crystal; space group; case; functional; result; measured
cubic gallium arsenide; -; -1.2% uniaxial strain along [110]; HSE06@PBE; calculated lowest direct band-gap energy E_dir 1.229 eV; unstrained GaAs (F-43m): band gap 1.43 eV (bulk)
cubic barium fluoride; Fm-3m, cubic; at 7.5 GPa; GGA-PBEsol; effective mass of electrons 0.47 m₀; -